Calculated properties

Rh8Cu in I4/mmm, (110) surface, 11.3 Å film; mBEEF; work function Φ: 5.11 eV
edgarite (Nb3FeS6), Cr_Fe center, substitution level 1/4; HSE06 hybrid DFT; cell spin magnetic moment: 6.172 μ_B; largest local magnetic moment (spin contribution): 3.037 μ_B
Ti4Co3IrAs4 in P-43m; HSE06 hybrid DFT; Debye temperature from elastic constants: 463.7 K
Pd2Si in P31m, W_Si center (site 2 of 2), substitution level 1/9; optB88-vdW (remark: doubtful: it includes the strain energy of another functional's geometry); energy of substitution: 2.56 eV
ScPdNiGa in F-43m; M06-SX; density of electronic states g(E) within roughly 0.4 eV on either side of the Fermi level: 0.337 states/eV per atom
Pt3Au in Cmmm, Zn_Au center, substitution level 1/8; MACE-MPA-0 (machine-learned potential); energy of substitution: -1.66 eV
Ti5In2 in C2/m, neutral V_Ti center (site 2 of 3), 28-atom supercell; WC; density of electronic states g(E) within roughly 0.4 eV on either side of the Fermi level: 1.248 states/eV per atom
ZrSnS2Se2 in Pmn2_1; rVV10; K0: 36 GPa